{"compound": "SiC", "space_group": "#8", "method": "GGA-PBE", "mean distance from the C site to its 4 nearest neighbours [Å]": 1.769}